First-principles data

Formula & Symmetry & Case & Functional & Calculated band gap E$_g$ [eV] & experiment \\
\hline
CaScBi & I4/mmm & no spin & r2SCAN+rVV10 & 0.00 & - \\
monoclinic Ga$_2$Ag$_2$TeS$_3$ & C2, monoclinic & - & r2SCANh & 1.97 & - \\
triclinic Ca$_{11}$SnO$_{12}$F$_{12}$ & P1, triclinic & - & HSE06 & 4.68 & - \\
BiAlTeO6 & P312 & - & r²SCAN & 3.11 & - \\
tetragonal AgCsO & I4/mmm, tetragonal & - & HSE06 & 2.76 & - \\
cubic BeZn$_3$Se$_4$ & P-43m, cubic & - & HSE06 & 2.99 & - \\
rock-salt KCl & Fm-3m & - & HSE06 & 6.50 & band gap = 8.5 eV (NaCl type) \\
orthorhombic Hg$_4$MgTe$_5$ & Cmc2$_1$, orthorhombic & - & HSE06 & 0.62 & - \\
monoclinic Zn$_2$Cd$_2$Te$_3$Se & C2, monoclinic & - & DD-r2SCANH with spin-orbit coupling & 1.82 & - \\
cubic ZnCd$_3$S$_4$ & P-43m, cubic & - & r2SCANh & 2.34 & - \\
catangasite (TaGa$_3$Ca$_3$Si$_2$O$_{14}$) & - & - & HSE06 & 5.88 & - \\
triclinic Pt$_4$Te$_3$I$_4$ & P-1, triclinic & - & HSE06+D3 & 1.10 & - \\
monoclinic RuInSr$_2$O$_6$ & P2$_1$/c, monoclinic & - & HSE06 & 2.63 & - \\
ZnK2GeTe4 & I-42m, #121 & - & r²SCAN & 0.69 & - \\
trigonal Ge$_2$Sb$_2$S$_5$ & P-3m1, trigonal & - & HSE06 & 0.29 & - \\
Zn2In2O5 & R3m & - & HSE06 & 2.46 & Zn2In2O5 (phase not stated): band gap = 2.9 eV (3.6e+20 carriers per cm³) \\
NaNbO3 & Pna21 & - & r2SCANh & 3.76 & NaNbO3 (Pbcm): band gap = 3.48 eV \\
monoclinic Sc$_6$Te$_2$Se & C2/m, monoclinic & - & HSE06 & 0.00 & - \\
tetragonal CuAg$_3$La$_{20}$S$_{32}$ & I-4, tetragonal & - & r2SCANh & 1.99 & - \\
ZrMo2O8 & P213 & - & HSE06 & 4.83 & - \\
orthorhombic AgY$_2$Se & Cmcm, orthorhombic & - & r2SCAN+rVV10 & 0.00 & - \\
monoclinic Ti$_3$Ba$_2$O$_8$ & C2/m, monoclinic & - & DD-r2SCANH with spin-orbit coupling & 5.11 & - \\
monoclinic Li$_2$GeTe$_3$ & C2/m, monoclinic & - & HSE06 & 0.00 & - \\
AgInSnS4 & Imma & - & r²SCAN & 0.92 & - \\
tetragonal ZnAg$_2$GeS$_4$ & I-42m, tetragonal & - & HSE06 & 1.75 & band gap = 2.5 eV (tetragonal) \\
SrCa3Ni4(SO4)8 & C2 & - & HSEsol & 5.52 & - \\
orthorhombic Zr$_{27}$HfTe$_{26}$ & Amm2, orthorhombic & nonmagnetic calculation & r²SCAN & 0.00 & - \\
CuZn2(AsO4)2 & P-1 & - & HSE06 & 4.07 & - \\
monoclinic Ge$_7$MoTe$_{16}$ & C2, monoclinic & - & r2SCANh & 0.71 & - \\
trigonal Nb$_3$TeBr$_3$Cl$_4$ & P3m1, trigonal & - & r2SCAN+rVV10 & 0.92 & - \\
SnAuHgCuTe3S & Cm & - & HSE06 & 0.40 & - \\
orthorhombic TaNaO$_3$ & Pnma, orthorhombic & - & HSE06 & 3.83 & band gap = 4.0 eV (perovskite, powder, solid-state synthesis at 850 °C) \\